First-principles data

Calculations on the (010) surface of orthorhombic NiGe (Pnma) (6.9 Å film) with DFT-PBEsol yield a specific surface energy of 1.73 J/m^2.
Calculations on ScMg3 (Pm-3m, no. 221) with PET-MAD-S 1.6 (machine-learned potential) yield a volume of 23.2 Å^3/atom.
Calculations on a substitutional Ca impurity at the Ba site in rock-salt BaO (Fm-3m, no. 225) (substitution level 1/16) with DFT-PBE yield a theoretical widest band gap in the vicinity of the Fermi level of 2.107 eV and a theoretical electronic gap between occupied and empty levels of 2.107 eV. In the lab, undoped BaO (rocksalt, Fm-3m) shows a band gap of 4.0 eV.
Calculations on a neutral Ir interstitial in PtIrSi2 (P2_1/m, no. 11) (calculated in a cell of 32 atoms) with DFT-PBE yield a largest host-atom relaxation distance of 0.337 Å.
Calculations on a substitutional N impurity at the O site in anatase TiO2 (substitution level 1/20) with PBEsol+U yield a net μ_spin per cell of 1 Bohr magnetons and a largest local magnetic moment (spin contribution) of 0.721 Bohr magnetons.
With DFT-PBE, we obtain for the (010) surface of H-LaBO3 (P21/m) (7.7 Å film) an average nearest-neighbor distance of 1.570 Å, a slab thickness d between the centres of the outermost atoms of 7.081 Å and a shortest interatomic distance d_min of 1.363 Å.
With DFT (r2SCAN), we obtain for a substitutional Ti impurity at the Sc site in ScLa3Ge3 (P-6m2, no. 187) (substitution level 1/4) (remark: doubtful) a substitutional energy of 0.82 eV.
With DFT-PBEsol, we obtain for Al3Ga2InAs4P2 (P1, no. 1) a hole conductivity effective mass (directional harmonic mean) of 0.179 mₑ and an E_mix (ref. InGa2Al3As6 and InGa2Al3P6, both P1) of 9.059 meV per atom.